According to DFT-r2SCAN, MgMnSc4S8 in No. 160 has a root-mean-square displacement of magnesium along the c axis at 298 K of 0.103 angstrom, an rms displacement of Mg perpendicular to c at 298 K of 0.103 angstrom, a root-mean-square displacement of manganese along the c axis at 298 K of 0.105 angstrom, an rms displacement of Mn perpendicular to c at 298 K of 0.122 angstrom, a root-mean-square displacement of scandium along the c axis at 298 K of 0.102 angstrom and an rms displacement of Sc perpendicular to c at 298 K of 0.096 angstrom.

According to r2SCAN+U, Mg2FeTaO6 in R3 has a root-mean-square displacement of magnesium along the c axis at 298 K of 0.076 angstrom, an rms displacement of Mg perpendicular to c at 298 K of 0.070 angstrom, a root-mean-square displacement of iron along the c axis at 298 K of 0.065 angstrom, an rms displacement of Fe perpendicular to c at 298 K of 0.062 angstrom, a root-mean-square displacement of tantalum along the c axis at 298 K of 0.054 angstrom and an rms displacement of Ta perpendicular to c at 298 K of 0.054 angstrom.

According to DFT-r2SCAN, Y3CrS6 in No. 58 has an rms displacement of S along the a axis at 298 K of 0.081 angstrom, a S rms displacement from equilibrium along b, ⟨u_b²⟩^(1/2), at 298 K of 0.079 angstrom and a root-mean-square displacement of sulfur along the c axis at 298 K of 0.077 angstrom.

At the DFT-r2SCAN level, Nd2SiO4Se in Pbcm shows an rms displacement of O along the a axis at 298 K of 0.076 angstrom, an O rms displacement from equilibrium along b, ⟨u_b²⟩^(1/2), at 298 K of 0.079 angstrom, a root-mean-square displacement of oxygen along the c axis at 298 K of 0.078 angstrom, an rms displacement of Se along the a axis at 298 K of 0.089 angstrom, a Se rms displacement from equilibrium along b, ⟨u_b²⟩^(1/2), at 298 K of 0.105 angstrom and a root-mean-square displacement of selenium along the c axis at 298 K of 0.089 angstrom.

According to DFT-r2SCAN, Pt2Si in No. 139 has a root-mean-square displacement of platinum along the c axis at 298 K of 0.074 angstrom, an rms displacement of Pt perpendicular to c at 298 K of 0.061 angstrom, a root-mean-square displacement of silicon along the c axis at 298 K of 0.071 angstrom and an rms displacement of Si perpendicular to c at 298 K of 0.072 angstrom.

According to DFT-r2SCAN, La6MnGe2S14 in P3 has a root-mean-square displacement of sulfur along the c axis at 298 K of 0.094 angstrom and an rms displacement of S perpendicular to c at 298 K of 0.095 angstrom.

At the r2SCAN+rVV10 level, V4SiTe4 in No. 55 shows an rms displacement of V along the a axis at 298 K of 0.086 angstrom, a V rms displacement from equilibrium along b, ⟨u_b²⟩^(1/2), at 298 K of 0.088 angstrom, a root-mean-square displacement of vanadium along the c axis at 298 K of 0.081 angstrom, an rms displacement of Si along the a axis at 298 K of 0.083 angstrom, a Si rms displacement from equilibrium along b, ⟨u_b²⟩^(1/2), at 298 K of 0.083 angstrom and a root-mean-square displacement of silicon along the c axis at 298 K of 0.065 angstrom.

At the DFT-r2SCAN level, BaInAlF6 in No. 156 shows a root-mean-square displacement of barium along the c axis at 298 K of 0.115 angstrom, an rms displacement of Ba perpendicular to c at 298 K of 0.118 angstrom, a root-mean-square displacement of indium along the c axis at 298 K of 0.149 angstrom, an rms displacement of In perpendicular to c at 298 K of 0.128 angstrom, a root-mean-square displacement of aluminum along the c axis at 298 K of 0.114 angstrom and an rms displacement of Al perpendicular to c at 298 K of 0.090 angstrom.

According to DFT-r2SCAN, palmierite-type Ba3(PO4)2 has a root-mean-square displacement of barium along the c axis at 298 K of 0.082 angstrom, an rms displacement of Ba perpendicular to c at 298 K of 0.096 angstrom, a root-mean-square displacement of phosphorus along the c axis at 298 K of 0.075 angstrom, an rms displacement of P perpendicular to c at 298 K of 0.077 angstrom, a root-mean-square displacement of oxygen along the c axis at 298 K of 0.099 angstrom and an rms displacement of O perpendicular to c at 298 K of 0.108 angstrom.

According to DFT-r2SCAN, K2PbO3 in No. 36 has an rms displacement of O along the a axis at 298 K of 0.128 angstrom, an O rms displacement from equilibrium along b, ⟨u_b²⟩^(1/2), at 298 K of 0.147 angstrom and a root-mean-square displacement of oxygen along the c axis at 298 K of 0.119 angstrom.

According to DFT-r2SCAN, InGa2AlO6 in No. 15 has an rms displacement of In along the a axis at 298 K of 0.080 angstrom, an In rms displacement from equilibrium along b, ⟨u_b²⟩^(1/2), at 298 K of 0.057 angstrom, a root-mean-square displacement of indium along the c axis at 298 K of 0.055 angstrom, an rms displacement of Ga along the a axis at 298 K of 0.064 angstrom, a Ga rms displacement from equilibrium along b, ⟨u_b²⟩^(1/2), at 298 K of 0.066 angstrom and a root-mean-square displacement of gallium along the c axis at 298 K of 0.061 angstrom.

According to r2SCAN+U, ZnCrRhO4 in No. 74 has an rms displacement of Zn along the a axis at 298 K of 0.071 angstrom, a Zn rms displacement from equilibrium along b, ⟨u_b²⟩^(1/2), at 298 K of 0.071 angstrom, a root-mean-square displacement of zinc along the c axis at 298 K of 0.071 angstrom, an rms displacement of Cr along the a axis at 298 K of 0.057 angstrom, a Cr rms displacement from equilibrium along b, ⟨u_b²⟩^(1/2), at 298 K of 0.059 angstrom and a root-mean-square displacement of chromium along the c axis at 298 K of 0.057 angstrom.

According to DFT-r2SCAN, Na5ErMo4O16 in No. 88 has a root-mean-square displacement of oxygen along the c axis at 298 K of 0.111 angstrom and an rms displacement of O perpendicular to c at 298 K of 0.112 angstrom.

At the r2SCAN+rVV10 level, SrCaMgBi2 in No. 36 shows an rms displacement of Sr along the a axis at 298 K of 0.115 angstrom, a Sr rms displacement from equilibrium along b, ⟨u_b²⟩^(1/2), at 298 K of 0.105 angstrom, a root-mean-square displacement of strontium along the c axis at 298 K of 0.159 angstrom, an rms displacement of Ca along the a axis at 298 K of 0.108 angstrom, a Ca rms displacement from equilibrium along b, ⟨u_b²⟩^(1/2), at 298 K of 0.128 angstrom and a root-mean-square displacement of calcium along the c axis at 298 K of 0.102 angstrom.

According to r2SCAN+rVV10, Ba2MnTeSe2 in Pnma has an rms displacement of Ba along the a axis at 298 K of 0.110 angstrom, a Ba rms displacement from equilibrium along b, ⟨u_b²⟩^(1/2), at 298 K of 0.105 angstrom, a root-mean-square displacement of barium along the c axis at 298 K of 0.109 angstrom, an rms displacement of Mn along the a axis at 298 K of 0.108 angstrom, a Mn rms displacement from equilibrium along b, ⟨u_b²⟩^(1/2), at 298 K of 0.106 angstrom and a root-mean-square displacement of manganese along the c axis at 298 K of 0.112 angstrom.

According to DFT-r2SCAN, MgBeSn2P4 in No. 82 has a root-mean-square displacement of phosphorus along the c axis at 298 K of 0.089 angstrom and an rms displacement of P perpendicular to c at 298 K of 0.090 angstrom.

At the r2SCAN+rVV10 level, RbAuBr3 in C2/m shows an rms displacement of Rb along the a axis at 298 K of 0.198 angstrom, a Rb rms displacement from equilibrium along b, ⟨u_b²⟩^(1/2), at 298 K of 0.217 angstrom, a root-mean-square displacement of rubidium along the c axis at 298 K of 0.232 angstrom, an rms displacement of Au along the a axis at 298 K of 0.145 angstrom, an Au rms displacement from equilibrium along b, ⟨u_b²⟩^(1/2), at 298 K of 0.146 angstrom and a root-mean-square displacement of gold along the c axis at 298 K of 0.149 angstrom.

According to DFT-r2SCAN, Sr2Si2O5(OH)2·H2O in No. 43 has an rms displacement of Si along the a axis at 298 K of 0.077 angstrom, a Si rms displacement from equilibrium along b, ⟨u_b²⟩^(1/2), at 298 K of 0.077 angstrom, a root-mean-square displacement of silicon along the c axis at 298 K of 0.079 angstrom, an rms displacement of O along the a axis at 298 K of 0.110 angstrom, an O rms displacement from equilibrium along b, ⟨u_b²⟩^(1/2), at 298 K of 0.104 angstrom and a root-mean-square displacement of oxygen along the c axis at 298 K of 0.098 angstrom.

At the DFT-r2SCAN level, Ba3ZnB5O10(PO4) in Pmn21 shows an rms displacement of Ba along the a axis at 298 K of 0.087 angstrom, a Ba rms displacement from equilibrium along b, ⟨u_b²⟩^(1/2), at 298 K of 0.098 angstrom, a root-mean-square displacement of barium along the c axis at 298 K of 0.096 angstrom, an rms displacement of Zn along the a axis at 298 K of 0.078 angstrom, a Zn rms displacement from equilibrium along b, ⟨u_b²⟩^(1/2), at 298 K of 0.088 angstrom and a root-mean-square displacement of zinc along the c axis at 298 K of 0.093 angstrom.

At the DFT-r2SCAN level, Y3ONS2 in No. 12 shows an rms displacement of N along the a axis at 298 K of 0.072 angstrom, a N rms displacement from equilibrium along b, ⟨u_b²⟩^(1/2), at 298 K of 0.074 angstrom, a root-mean-square displacement of nitrogen along the c axis at 298 K of 0.082 angstrom, an rms displacement of S along the a axis at 298 K of 0.097 angstrom, a S rms displacement from equilibrium along b, ⟨u_b²⟩^(1/2), at 298 K of 0.077 angstrom and a root-mean-square displacement of sulfur along the c axis at 298 K of 0.084 angstrom.

At the r2SCAN+U+rVV10 level, FeC4O4·2H2O in No. 148 shows a root-mean-square displacement of oxygen along the c axis at 298 K of 0.147 angstrom and an rms displacement of O perpendicular to c at 298 K of 0.157 angstrom.

At the DFT-r2SCAN level, La2Cu2O2TeS in P4mm shows a root-mean-square displacement of tellurium along the c axis at 298 K of 0.107 angstrom, an rms displacement of Te perpendicular to c at 298 K of 0.096 angstrom, a root-mean-square displacement of sulfur along the c axis at 298 K of 0.101 angstrom and an rms displacement of S perpendicular to c at 298 K of 0.114 angstrom.

According to r2SCAN+U, La2MgVO6 in No. 14 has an rms displacement of La along the a axis at 298 K of 0.073 angstrom, a La rms displacement from equilibrium along b, ⟨u_b²⟩^(1/2), at 298 K of 0.077 angstrom, a root-mean-square displacement of lanthanum along the c axis at 298 K of 0.070 angstrom, an rms displacement of Mg along the a axis at 298 K of 0.065 angstrom, a Mg rms displacement from equilibrium along b, ⟨u_b²⟩^(1/2), at 298 K of 0.066 angstrom and a root-mean-square displacement of magnesium along the c axis at 298 K of 0.064 angstrom.

According to DFT-r2SCAN, Sr2MnS3 in No. 62 has an rms displacement of Sr along the a axis at 298 K of 0.103 angstrom, a Sr rms displacement from equilibrium along b, ⟨u_b²⟩^(1/2), at 298 K of 0.092 angstrom, a root-mean-square displacement of strontium along the c axis at 298 K of 0.104 angstrom, an rms displacement of Mn along the a axis at 298 K of 0.095 angstrom, a Mn rms displacement from equilibrium along b, ⟨u_b²⟩^(1/2), at 298 K of 0.094 angstrom and a root-mean-square displacement of manganese along the c axis at 298 K of 0.101 angstrom.

At the DFT-r2SCAN level, BaMg3(CO3)4 in R32 shows a root-mean-square displacement of oxygen along the c axis at 298 K of 0.115 angstrom and an rms displacement of O perpendicular to c at 298 K of 0.093 angstrom.

At the r2SCAN+rVV10 level, BiSbS3 in No. 62 shows an rms displacement of S along the a axis at 298 K of 0.111 angstrom, a S rms displacement from equilibrium along b, ⟨u_b²⟩^(1/2), at 298 K of 0.110 angstrom and a root-mean-square displacement of sulfur along the c axis at 298 K of 0.110 angstrom.

At the DFT-r2SCAN level, LiMnO4 in Cmcm shows an rms displacement of O along the a axis at 298 K of 0.120 angstrom, an O rms displacement from equilibrium along b, ⟨u_b²⟩^(1/2), at 298 K of 0.128 angstrom and a root-mean-square displacement of oxygen along the c axis at 298 K of 0.134 angstrom.

At the DFT-r2SCAN level, BaCa2F6 in No. 12 shows an rms displacement of Ba along the a axis at 298 K of 0.149 angstrom, a Ba rms displacement from equilibrium along b, ⟨u_b²⟩^(1/2), at 298 K of 0.102 angstrom, a root-mean-square displacement of barium along the c axis at 298 K of 0.105 angstrom, an rms displacement of Ca along the a axis at 298 K of 0.105 angstrom, a Ca rms displacement from equilibrium along b, ⟨u_b²⟩^(1/2), at 298 K of 0.103 angstrom and a root-mean-square displacement of calcium along the c axis at 298 K of 0.109 angstrom.

According to DFT-r2SCAN, Hf2Te in No. 12 has an rms displacement of Hf along the a axis at 298 K of 0.072 angstrom, a Hf rms displacement from equilibrium along b, ⟨u_b²⟩^(1/2), at 298 K of 0.080 angstrom, a root-mean-square displacement of hafnium along the c axis at 298 K of 0.072 angstrom, an rms displacement of Te along the a axis at 298 K of 0.083 angstrom, a Te rms displacement from equilibrium along b, ⟨u_b²⟩^(1/2), at 298 K of 0.077 angstrom and a root-mean-square displacement of tellurium along the c axis at 298 K of 0.079 angstrom.

According to r2SCAN+U, Ba4YMn3O12 in R-3m has a root-mean-square displacement of barium along the c axis at 298 K of 0.104 angstrom, an rms displacement of Ba perpendicular to c at 298 K of 0.087 angstrom, a root-mean-square displacement of yttrium along the c axis at 298 K of 0.065 angstrom, an rms displacement of Y perpendicular to c at 298 K of 0.068 angstrom, a root-mean-square displacement of manganese along the c axis at 298 K of 0.069 angstrom and an rms displacement of Mn perpendicular to c at 298 K of 0.066 angstrom.

According to DFT-r2SCAN, Na3Fe2S4 in No. 62 has an rms displacement of S along the a axis at 298 K of 0.120 angstrom, a S rms displacement from equilibrium along b, ⟨u_b²⟩^(1/2), at 298 K of 0.114 angstrom and a root-mean-square displacement of sulfur along the c axis at 298 K of 0.130 angstrom.

According to r2SCAN+U+rVV10, WBrCl3 in P-1 has an rms displacement of Cl along the a axis at 298 K of 0.158 angstrom, a Cl rms displacement from equilibrium along b, ⟨u_b²⟩^(1/2), at 298 K of 0.153 angstrom and a root-mean-square displacement of chlorine along the c axis at 298 K of 0.159 angstrom.